First-principles data

AuScTe3 (P1)
functional: r²SCAN+rVV10
enthalpy of formation: -0.7 eV/atom

MgIr2Zn5 (I4mm)
functional: r2SCAN meta-GGA
enthalpy of formation: -0.3 eV/atom

Ca4NiO5 (P-3m1)
functional: r²SCAN+U
enthalpy of formation: -2.8 eV/atom

SnCl2 (Fm-3m)
functional: r2SCAN meta-GGA
enthalpy of formation: -1.1 eV/atom
experiment: SnCl2 (Pnma): formation enthalpy = -325 kJ/mol (298 K)

CuCoCr2Te6 (P-62m)
functional: r²SCAN+rVV10
enthalpy of formation: -0.2 eV/atom

K3FeO2 (P4_12_12)
functional: r2SCAN meta-GGA
enthalpy of formation: -1.2 eV/atom

Mn5PtAs2 (Amm2)
functional: r²SCAN+rVV10
enthalpy of formation: -0.4 eV/atom

Ca2Fe2As3P (Pm)
functional: r2SCAN meta-GGA
enthalpy of formation: -0.8 eV/atom

HfTiSbSe6 (C2/m)
functional: r²SCAN+rVV10
enthalpy of formation: -1.0 eV/atom

SrCu2F6 (C2/m)
functional: r2SCAN meta-GGA
enthalpy of formation: -2.6 eV/atom

FeCoB (Fmmm)
functional: r2SCAN meta-GGA
enthalpy of formation: -0.2 eV/atom

BaMgB8 (P4mm)
functional: r2SCAN meta-GGA
enthalpy of formation: -0.3 eV/atom

LiAt (Fm-3m)
functional: r²SCAN+rVV10
enthalpy of formation: -1.1 eV/atom

GaBAs2 (I-42d)
functional: r²SCAN+rVV10
enthalpy of formation: -0.2 eV/atom

Ba2Ru2ZnSb4 (I4mm)
functional: r2SCAN meta-GGA
enthalpy of formation: -0.6 eV/atom

Co2NbTe6 (P-3m1)
functional: r²SCAN+rVV10
enthalpy of formation: -0.3 eV/atom